DFT results

HSE06@PBE gives the (11-20) surface of cadmium zinc telluride Cd2ZnTe3 (P3m1) (film 4.6 angstroms in thickness) a computed band gap E_g of 2.72 eV. HSE06@PBE predicts that the cesium rubidium lead chloride Cs7RbPb2Cl12 (R32) has a computed band gap E_g of 5.34 eV. PBE+D3(BJ) predicts that the (10-10) surface of wurtzite magnesium telluride (P6_3mc) (film 4.0 angstroms in thickness) has a computed band gap E_g of 2.86 eV. When bulk MgTe (β, wurtzite, P63mc) is measured, the band gap is 3.49 eV (direct). AM05 predicts that rock-salt barium monotelluride (Fm-3m) has a computed band gap E_g of 1.49 eV.